DFT results

Within DFT (r2SCAN), ScTa2Ru intermetallic (space group No. 71) (remark: metallic, and in good metals electrons carry most of the heat) is found to have a B/G of 2.12, a longitudinal sound velocity of 4.83 km s⁻¹, a shear-wave speed cs of 2.60 km s⁻¹, an average acoustic velocity of 2.90 km s⁻¹, a θD of 333 K and a lower limit of lattice thermal conductivity of 0.83 W/(m K).